Calculated properties

compound	symmetry	case	functional	remark	result
NaS2	I-42d	Se on S's site, site 16e at 0.03 0.25 0.3, in the growth that favours it most	r²SCAN with HSE06 band edges	further charges may be stable	defect formation energy E^f for a mid-gap Fermi level 0.11 eV
BaPdSi	P213	(100) surface, ending in Si over Ba	r2SCAN	-	surface energy σ 1.01 J m⁻²
MgSeO₄	Pnma	lithium interstitial defect, reservoirs: phases into which the host would decompose	r²SCAN with HSE06 band edges	further charges may be stable	formation energy (charge +1, Fermi level at VBM) -2.41 eV
Ca₅Se₄S	Immm	(105) surface plane, top layer Ca₅Se₄S, then Ca₅Se₄S, from the bulk band edges	HSE06	-	ionization potential 5.19 eV
Na₂Mn₃Cl₈	R3̄m	(101̄1) surface plane, top layer Na, then 2 Cl and, on the other side, top layer Cl, then Cl and 2 Mn	r²SCAN+U	-	mean surface energy γ 0.24 J m⁻²; filled surface-state position with respect to the VB maximum 0.32 eV; half the trace of the mean surface stress tensor (tensile positive) 0.3 N/m
CsErSiS4	P212121	(010) surface, ending in half a plane of S over S, from the bulk band edges	r²SCAN+rVV10	4f levels left out	ionization potential 6.18 eV
CaTa₂O(P₄O₁₃)(P₂O₇)	C2/m	tantalum-on-calcium antisite	r²SCAN with HSE06 band edges	further charges may be stable	PL FWHM (300 K, hole capture, initial charge +2) 0.78 eV
Sr₃CaIrO₆	R3̄c	neutral calcium vacancy defect, Ca-rich limit	r2SCAN	-	formation energy 5.54 eV